Crystal; Space group; System; Functional; Result; measured
RuSe2; Pnnm; on the lattice of FeSe2; DFT (PBEsol); calculated Eg 0.59 eV; unstrained RuSe2 (Pa-3): optical gap 1.0 eV (300 K, direct)
Pb1 S2 Zn1; #115; -; PET-OMAD-S (machine-learned potential); lowest Γ-point phonon frequency excluding acoustic modes (imaginary reported as negative) 47.26 cm-1; -
beta1-NiZn; #123; -; AM05; "density of states within about 0.2 eV of the Fermi energy 0.297 states/eV per atom; ⟨vF⟩ 7.266 10⁵ m/s; directionally averaged bare plasma frequency 6.377 eV; Drude ħω_p (ab-plane component) 5.463 eV; Drude plasma frequency for light polarized along c 7.894 eV; ⟨ρλ⟩ (orientational average) 9.740 10⁻¹⁶ Ω m²"; -
zircon-type ScPO4; -; -; DFT (PBEsol); "Hill-averaged shear modulus GH 84.94 GPa; isotropic Young's modulus in the Voigt–Reuss–Hill (VRH) scheme 217.9 GPa; elastic stiffness coefficient c11 291.5 GPa; elastic stiffness coefficient c12 44.29 GPa; elastic stiffness coefficient c13 120.2 GPa; elastic stiffness coefficient c33 403.1 GPa"; -